Al$_{2}$TeO$_{6}$ [P-31m, no. 162] was studied in HLE16, where its hole mass (harmonic mean over directions) equals 1.070 m_e.
CClN [Pmmn, no. 59] was studied in HLE17 (remark: doubtful), where its hole mass (harmonic mean over directions) equals 4.775 m_e.
Pb2TiSnO6 [Pmm2] was studied in LAK, where its hole mass (harmonic mean over directions) equals 0.634 m_e.
Within r²SCAN+D3(BJ), C2H8N2 [P21/c] (at 3 GPa) (remark: doubtful) is found to have a hole mass (harmonic mean over directions) of 1.045 m_e.
Within vdW-DF3-opt1, Ag3P11 [Cm] (at 4.5 GPa) is found to have a hole mass (harmonic mean over directions) of 0.334 m_e.
InBiOS$_{2}$ [P4/nmm, no. 129] was studied in rev-vdW-DF2, where its hole mass (harmonic mean over directions) equals 0.915 m_e.
Within r²SCAN+D3(BJ)-ATM, C$_{4}$H$_{8}$N$_{2}$O$_{2}$Se [P-1, no. 2] ((010)-plane biaxial strain: +1%) is found to have a hole mass (harmonic mean over directions) of 4.085 m_e.
Within PBEsol, ZnAgCuBr$_{4}$ [P1, no. 1] (P1 ordered phase, 67% dissimilar pairs) is found to have a hole mass (harmonic mean over directions) of 1.214 m_e and an energy relative to the P222 order of 12.82 meV/atom.
Mg$_{8}$SeTe$_{7}$ [Fmm2, no. 42] ((100)-plane biaxial strain: +0.75%) was studied in WC, where its hole mass (harmonic mean over directions) equals 0.708 m_e.
Within mBEEF, InTlCl$_{6}$ [C2, no. 5] ((001)-plane biaxial strain: -3.6%) (remark: doubtful) is found to have a hole mass (harmonic mean over directions) of 2.898 m_e.
Sn$_{2}$RbCsO$_{3}$ [R-3m, no. 166] was studied in PBEsol, where its hole mass (harmonic mean over directions) equals 0.207 m_e, its shear modulus (Hill average) equals 19.80 GPa, its Young's modulus (Hill average) equals 46.93 GPa, its elastic constant C11 equals 77.36 GPa and its elastic constant C12 equals 21.83 GPa.
BeLiNaGeSe$_{4}$ [I-4, no. 82] (-1% uniaxial deformation along [001]) was studied in PBEsol, where its hole mass (harmonic mean over directions) equals 0.651 m_e, its energy relative to the unstrained cell equals 0.108 meV/atom and its uniaxial stress, positive in tension equals -0.131 GPa.
Sr$_{6}$TeS$_{4}$Se [C2/m, no. 12] was studied in r2SCAN, where its hole mass (harmonic mean over directions) equals 0.546 m_e.
RbKCu4Cl4I2 [Pm] was studied in PBEsol (remark: doubtful), where its hole mass (harmonic mean over directions) equals 2.390 m_e.
Within HLE16, BiSrCs [P4/nmm, no. 129] (at 1 GPa) (remark: doubtful) is found to have a hole mass (harmonic mean over directions) of 1.516 m_e.
GaHgCsF$_{6}$ [P312, no. 149] was studied in LDA (remark: doubtful), where its hole mass (harmonic mean over directions) equals 8.125 m_e.